When the F<sub>O</sub>–S<sub>O</sub> center in monoclinic HfO<sub>2</sub> (charge 0, spin 1/2, on the O site with 3 Hf at a mean 2.08 Å and the O site with 3 Hf at a mean 2.08 Å, about C1 symmetry, nucleus: Hf with 7 O at 2.05 to 2.26 Å, 3.17 Å from the atom with the most spin) is calculated with hybrid DFT (HSE06) (remark: hardly checked against measurements for such a metal; this charge is never the stable one; the orbital term is left out, and may be large; the isotropic part lacks core polarization), the principal component of A(¹⁷⁷Hf) with the smallest absolute value is -10.2 MHz, the ¹⁷⁷Hf principal hyperfine coupling constant (middle by magnitude) is -22.4 MHz and the ¹⁷⁷Hf HFC principal value A<sub>ii</sub> (greatest in magnitude) is -26.4 MHz. We ran hybrid DFT (HSE06) on the B<sub>Si</sub>–H<sub>i</sub> center in zircon-type HfSiO<sub>4</sub> (charge -1, spin 1/2, about C1 symmetry, nucleus: Hf with 8 O at 2.10 to 2.35 Å, 3.41 Å from the atom with the most spin) (remark: this charge is never the stable one; the isotropic part lacks core polarization) and found that its principal component of A(¹⁷⁷Hf) with the smallest absolute value is 26.9 MHz, its ¹⁷⁷Hf principal hyperfine coupling constant (middle by magnitude) is 27.2 MHz and its ¹⁷⁷Hf HFC principal value A<sub>ii</sub> (greatest in magnitude) is 30.9 MHz.